Calculated properties

Within PBEsol, Si: silicon with 2 B added and 3 Si removed, in charge state −1, structure c4aeae is found to have an energy relative to the initial configuration of -0.34 eV.

Within PBEsol, SiC: 4H-SiC with 2 Al and 1 C added, and 3 Si removed, in charge state −2, structure 6a46aa is found to have an energy relative to the initial configuration of -0.07 eV.

Within r2SCAN meta-GGA, Al2O3: α-Al2O3 with 1 N added and 3 O removed, in charge state +1, structure 5cd89a is found to have an energy relative to the initial configuration of -0.47 eV.

HfO2: polar orthorhombic HfO2 with 1 Al, 1 La and 1 O added, and 2 Hf removed, in charge state −2, structure 9a4edd was studied in PBEsol, where its energy relative to the initial configuration equals -0.28 eV.